- MoP (P-6m2), F trapped at a vacancy of Mo, F next to 2 Mo and 4 P: r²SCAN vibrational energy ħω of F in the fixed host (lowest of three modes) 36 meV, vibrational energy ħω of F in the fixed host (middle of three modes) 38 meV, vibrational energy ħω of F in the fixed host (highest of three modes) 55 meV
- VSi2 (P6_222), F interstitial (F_i), lowest-energy site, F coordinated by 1 Si and 2 V: r²SCAN vibrational energy ħω of F in the fixed host (lowest of three modes) 32 meV, vibrational energy ħω of F in the fixed host (middle of three modes) 62 meV, vibrational energy ħω of F in the fixed host (highest of three modes) 67 meV